* alpha-Al2O3 (R-3c), Ir on Al's site, charge +3, spin 3/2, about C3 symmetry, nucleus: Al with 6 O at 1.78 to 2.15 Å, 2.79 Å from the atom with the most spin: DD-PBE0 on HSE06 geometries ²⁷Al CQ 13.0 MHz, net unpaired spin inside the atomic Voronoi polyhedron 0.000 electrons